DLPNO-CCSD(T)/CBS//B3LYP-D4 plus ωB97M-V/SMD solvation predicts that the process SiH₂F(GeH₃) + H₂O₂ → H₂O + SiHF(OH)(GeH₃) in the aqueous phase (undissociated solutes at 1 mol L⁻¹ in pure water, no explicit solvent molecules) (remark: checked against only a few measurements) has a reaction free energy at 25 °C of -451.1 kJ mol⁻¹.

ωB97M-V//r2SCAN+rVV10 predicts that the reaction O-MoOCl3* + H2O → O-MoOCl2(OH)* + HCl (co-reactant's ligand exchange; following O-H* + MoOCl4 → O-MoOCl3* + HCl; the grafted Mo is bonded to one O of the surface) on OH-terminated α-cristobalite SiO₂(101), 4.9 single SiOH/nm² (surface cell area 1.63 nm²) (remark: not checked against measurements) has an adsorption energy before reaction, E(adsorbed) − E(separated) of -0.89 eV, an energy of the separated products relative to the separated reactants of 0.27 eV, a reaction energy at the most stable site found, from separated reactants to separated products of -0.15 eV, a reaction energy ΔE, separated reactants → adsorbed products (before desorption) of -0.18 eV and an energy cost of desorbing the gaseous product from the surface of 0.46 eV.

r2SCAN meta-GGA predicts that a lithium–tin defect pair (Li_Zn–Sn_Ga) in monoclinic IGZO (P2/m) (net charge 0, row-wise ordering of Ga and Zn atoms) (remark: such values missed their lab check) has an O 1s initial-state CLS (binding-energy scale, perfect-crystal reference) of one atom at a distance of 1.3 Å from the defect centre of 0.20 eV, an O 1s initial-state CLS (binding-energy scale, perfect-crystal reference) of one atom at a distance of 1.5 Å from the defect centre of 0.12 eV, an O 1s initial-state CLS (binding-energy scale, perfect-crystal reference) of one atom at a distance of 2.6 Å from the defect centre of -0.50 eV, an O 1s binding energy shift from the defect-free crystal in the initial-state approximation, for one atom 2.8 Å from the defect centre (lower value of 2 site types at this distance) of -0.57 eV, an initial-state O 1s core-level shift (CLS, binding-energy scale) from pristine bulk for one atom in the shell 2.8 Å from the defect center, higher in value of the shell's 2 site classes of 0.34 eV and an O 1s initial-state CLS (binding-energy scale, perfect-crystal reference) of one atom at a distance of 2.9 Å from the defect centre of 0.43 eV.

PBEsol ΔSCF on r2SCAN+rVV10 geometries gives a surface Hf atom (bonded to 6 O, and to Cl of the adsorbate; 1.1 Å below the adsorbate-free surface's top heavy atom) beside the adsorbed product of the step O-H* + TaCl5 → O-TaCl4* + HCl on hydroxyl-covered monoclinic HfO₂(001) with a bridging OH density of 7.6 × 10¹⁴ cm⁻² (surface coverage 0.95 nm⁻²) (remark: its lab check passed, but had no case like this; its calibration, in a metal, may not carry over; the product may have lower forms; less sure for a transition metal in a compound) an E_B(Hf 4f7/2) (adsorbate-free surface E_vac = 0, calibrated to one experimental line) of 21.28 eV.

HSE06 hybrid DFT predicts that carbon at an interstitial site in diamond cubic silicon (charge -1, spin 1/2, about Cs symmetry, nucleus: Si with 1 C at 1.76 Å and 2 Si at 2.28 Å, with the most spin) (remark: the isotropic part lacks core polarization) has a ²⁹Si a_iso of -124 MHz and an axial component b of the ²⁹Si hyperfine tensor (A∥ = a + 2b) of -42.0 MHz.

ωB97M-V//r2SCAN+rVV10 gives the reaction C3H9OSi* + H* → C3H10OSi at a full inhibitor layer of (diethylamino)trimethylsilane (bound by SiMe3(NEt2) + H* → SiC3H9* + C4H11N; 2.7 per nm²) on a-Al₂O₃ slab with 7.2 surface OH per nm² (1.11 nm² surface unit cell) (remark: r2SCAN+rVV10 missed its lab check on layers' densities and losses; one patch of a glass that a learned potential made; the slab has a lower form) an activation energy of 0.55 eV, an E_rxn, adsorbed final state of 0.30 eV, a ΔE_r (gaseous product desorbed) of 1.49 eV and a reaction energy for desorption of the gaseous product of 1.19 eV.

detailed balance with unit sticking on RPBE//rev-vdW-DF2 predicts that O2 adsorbed on Ru/Si-terminated CsCl-type RuSi(110) (remark: the same calculation in rev-vdW-DF2 missed its lab check on binding energies) has a log10 k_des (s⁻¹) at 200 °C of 8.8, a log10 k_des (s⁻¹) at 300 °C of 10.2 and a log10 k_des (s⁻¹) at 400 °C of 11.1.

RPBE ΔSCF on r2SCAN+rVV10 geometries predicts that a C atom (in C9H9O3Ru; bonded to 2 H, C and Ru, and to Ru of the surface) of the adsorbed product of the step Ru(dmbd)(CO)3 → C9H9O3Ru* + H* (Ru(dmbd)(CO)3 dissociates at a C-H bond of one of the diene's methyls; dmbd = 2,3-dimethylbutadiene) on clean Ru(0001) surface (surface coverage 0.99 nm⁻²) (remark: not checked against measurements; the product may have lower forms) has a core-level C 1s binding-energy shift (relative to C bonded to 2 H, C and Ru in gaseous Ru(dmbd)(CO)3, after adding the adsorbate-free surface's work function) of -0.78 eV.

r2SCAN ΔSCF on r2SCAN+rVV10 geometries predicts that a C atom (in C8H10O2Ru; bonded to 3 H and C; one of 2 alike) of reacted tricarbonyl(2,3-dimethylbutadiene)ruthenium (split into C8H10O2Ru (on Mo) and CO (on Mo)) on bare Mo(110) (coverage 0.89 per nm²) (remark: not checked against measurements; other products may be lower; the hole is probably overscreened in this small cell; a charge-transfer final state, so the main line may lie higher) has a core-level C 1s binding-energy shift (relative to C bonded to 3 H and C in gaseous Ru(dmbd)(CO)3, after adding the adsorbate-free surface's work function) of -1.25 eV and a final-state (screening) part of the C 1s shift (relative to C bonded to 3 H and C in gaseous Ru(dmbd)(CO)3, after adding the adsorbate-free surface's work function) of -1.48 eV.

r2SCAN meta-GGA gives a Zn atom (neighbours O at 1.88, 1.99 and 2.03 Å; H at 1.63 Å; nearest metal Zn at 2.65 Å; 1.63 Å from the defect) at an O vacancy holding one H (charge +1; as H on metal; the missing O was bonded to 4 Zn; nearest metals Zn at 1.7 Å, Zn at 2.1 Å, Zn at 2.7 Å, Zn at 2.7 Å and Ga at 3.2 Å) in amorphous Ga-Zn oxide (Ga:Zn = 1:5) (remark: such values missed their lab check; a learned potential made the glass) a ⁶⁷Zn quadrupole coupling constant (C_Q) of -17.1 MHz and an electric-field-gradient (EFG) asymmetry η of 0.08.

rev-vdW-DF2//PBE0-D3(BJ) gives the gas-phase reaction NbCl3 → NbCl2 + Cl (remark: not checked against measurements) a reaction enthalpy at 298 K of 436.1 kJ mol⁻¹.

B2GP-PLYP-D3(BJ)//ωB97X-D3(BJ) gives the gas-phase dissociative ionization e⁻ + ZnMeCl → ZnMe⁺ + Cl + 2 e⁻ (remark: not checked against measurements) an E_th (thermochemical, 0 K) of 11.85 eV.

r2SCAN+rVV10 gives polar o-HfO₂ co-doped on the cation sublattice with Y (6.25%) and Nb (6.25%) ((001) film with ε_xx = ε_yy = 0% in the film plane, one quasirandom Hf₂₈Y₂Nb₂O₆₄ supercell, monodomain, index 1 for the long axis, index 3 for the polarization direction relative to fluorite) (remark: not checked against measurements) a C11 of 391 GPa, a C22 of 406 GPa, a C33 of 394 GPa, a C23 of 132 GPa, a C13 of 115 GPa and a C12 of 151 GPa.

B2GP-PLYP-D3(BJ)//ωB97X-D3(BJ) gives the gas-phase ion-pair formation e⁻ + ZrEtCl → ZrCl⁺ + C2H5⁻ + e⁻ (remark: not checked against measurements; a ground state's spin is unsure) an E_th (thermochemical, 0 K) of 9.81 eV.

r2SCAN+rVV10 gives Cu single atom on free-standing 1H-phase MoS₂ monolayer with one Nb dopant occupying one Mo site (at its final position after adsorption) (remark: this method missed its lab check) a d_⊥ from the sheet mid-plane of 2.66 angstrom.

r2SCAN meta-GGA gives a vacancy–vacancy defect pair (V_N–V_Si) in β-silicon nitride (P6₃/m) (3-fold Si-coordinated N site, mean distance 1.74 Å, total magnetic moment 1 μB for q = 0 and 0 μB for q = -1, metastable configuration for q = 0) (remark: such energies were too low in their lab check) a vertical luminescence energy for conduction-band electron capture, initial defect charge 0 of 3.57 eV and a vertical photoionization energy for hole emission from charge state 0 of 1.42 eV.

r2SCAN meta-GGA predicts that slip by 1/2[11̄0] on the (110) plane in cubic germanium (Fd3̄m) (remark: not checked against measurements) has a γ_us (normal relaxation only) of 1707 mJ/m², a normalised shear displacement at the peak of the γ-line, out-of-plane relaxation only of 0.5 and an ideal shear strength (atoms relaxed only normal to the slip plane) of 14.54 GPa.

r2SCAN meta-GGA predicts that a chlorine substitutional on oxygen in monoclinic zirconium dioxide (P2₁/c) (charge-state-specific ground-state geometry) (remark: not checked against measurements) has a relaxation volume for q = +1, E_F at the VBM of 1.5 Å3, a defect relaxation volume in charge state +1 at E_F = E_CBM of 1.7 Å3, a strain derivative of the defect formation energy, dE_f/dε, for biaxial tension in the (001) plane, q = +1, E_F at the VBM of -206 meV/% and a rate of change of formation energy with axial tensile strain, stress applied along [100] only, charge +1, electron chemical potential at the valence band maximum of 37 meV/%.

ωB97M(2)//PBE0-D3(BJ) gives the gas-phase reaction SiH3(NSi2H6) + HF → SiH2F(NSi2H6) + H2 (NSi2H6: disilylamido) (remark: not checked against measurements; the barrier from the reactants' complex may be much higher) a one-step activation enthalpy at 298 K relative to the separated reactants of 110.8 kJ mol⁻¹.

ωB97X-D3(BJ) gives the gas-phase oxidative addition Rh(hfac)(CO)2 + SiH4 → RhH(SiH3)(hfac)(CO)2 (hfac: hexafluoroacetylacetonate) a Hirshfeld partial charge on Rh in the reaction product of 0.29 e.

RPBE on rescaled r2SCAN geometries predicts that a free-standing (100) slab, 0.24 nm thick, of cubic AlPt (P2₁3) (thickness: 2 atomic layers, termination on both faces: Al/Pt cut 0.92 Å above the next Al/Pt layer, temperature: 300 K, current direction: more conductive in-plane <100>) (remark: not checked against measurements) has a ballistic Landauer conductance per width of 4.08 G₀/nm, a ballistic conductance per unit area of 1.28 ×10¹⁵ S/m², a ballistic G/A as a fraction of the bulk value of 5.52 and a conductivity normalised by its bulk value at the same constant τ of 9.30.

r2SCAN + a Boltzmann-Landauer line model predicts that a polycrystalline CsCl-type NiAl interconnect with a 1 nm non-conducting liner (trench depth = 2 × width, 295 K, diffuse wall scattering, grains as long as the line is wide) (remark: not checked against measurements; some of the line model's inputs missed their lab checks; the comparison may favor copper; the grain boundaries' resistance may not be converged; the grain boundaries' resistance may depend on the cell) has a resistance normalised to a Cu line with a 1 nm liner, 10 nm wide trench of 2.27, a resistance normalised to a Cu line with a 1 nm liner, 20 nm wide trench of 2.44 and a resistance normalised to a Cu line with a 1 nm liner, 50 nm wide trench of 2.72.

r2SCAN+rVV10 gives an unsupported (111) nanosheet comprising 5 cationic layers of orthorhombic Pca21-Hf₀.₅Zr₀.₅O₂ (polar axis along [001], Hf and Zr ordered in alternate layers, 1×2 supercell, OH⁻ and H⁺ adsorbed on the positive and negative faces respectively, 3 of each per 91 Å²) (remark: the same calculation in HSE06 missed its lab check; sensitive to the arrangement of H; the k-mesh can miss a band edge) an ionization energy from the bulk VBM at the positive polar surface of 6.60 eV and a bulk-based ionization potential (IP) of the negative polar face of 5.81 eV.

r2SCAN-D4//ωB97X-D3(BJ) gives the gas-phase dissociative electron attachment e⁻ + TiF3(NMe2) → TiF2(NMe2)⁻ + F (remark: not checked against measurements; a ground state's spin is unsure) an E_th (thermochemical, 0 K) of 5.71 eV.